DFT results

crystal  space group  system  method  remark  result  experiment
TlFeW2O8  P2/c  -  PBE+U  -  largest spin moment on one atom 4.320 μB  -
rhombohedral SbFeSe3  R3c, No. 161  -  DFT (PBEsol)  -  largest spin moment on one atom 2.672 μB  -
Cu3CoF6  P21/c  -  PBE+U  -  largest spin moment on one atom 2.780 μB  -
KNaMnF4  Amm2  -  DFT (r2SCAN)  -  largest spin moment on one atom 4.146 μB  -
LiNbO3-type TiFeO3  -  -  DFT (PBEsol)  not the ground state  largest spin moment on one atom 3.820 μB  TiFeO3 (ilmenite, R-3): ordered moment = 4 μB (for Fe)
rhombohedral La2TiFeO6  R-3, No. 148  -  MS2  -  largest spin moment on one atom 0.089 μB  -
monoclinic Cr2As2O7  C2/m, No. 12  -  DFT (r2SCAN)  -  largest spin moment on one atom 3.710 μB  -
Na4IrO4  I4/m  -3.6% uniaxial strain along [110]  PW91  -  largest spin moment on one atom 1.399 μB  -
VCuBr2F  P2/m  at 5 GPa  DFT (r2SCAN)  -  largest spin moment on one atom 2.634 μB  -
orthorhombic FeNbO4  Cmmm, No. 65  spins alternating (010) planes  DFT (PBEsol)  -  largest spin moment on one atom 3.874 μB; energy relative to the ferromagnetic start -28.62 meV per Fe atom  -
Sr4La2Mn6O13  Fmmm  -  PBE+U  -  largest spin moment on one atom 4.390 μB  -
Pr2TiAlO6  R-3  +0.5% uniaxial strain along [0001]  DFT (PBE)  -  largest spin moment on one atom 2.136 μB  -
elpasolite Rb2KCrF6  -  -  PBE+U  -  largest spin moment on one atom 2.812 μB  -
cubic Y2Mn2O7  Fd-3m, No. 227  spins ferromagnetic  hybrid DFT (HSE06)  -  largest spin moment on one atom 3.024 μB  -
B2 TiCu  -  -  DFT (PBE)  doubtful  largest spin moment on one atom 0.610 μB; Poisson's ratio (Hill average) 0.345; longitudinal speed of sound in a polycrystal 5.455 km/s; transverse speed of sound in a polycrystal 2.656 km/s; elastic Debye temperature 362.8 K  Cu0.5Ti0.5 (alloy, amorphous): Debye temperature = 326 K (calorimetric, melt-spun ribbon, from low-temperature T^3 term, pulse calorimetry); TiCu (amorphous): Poisson's ratio = 0.36 (293 K)
monoclinic Cs2FeGaS4  C2, No. 5  +3% biaxial strain in the (001) plane  WC  -  largest spin moment on one atom 3.524 μB  -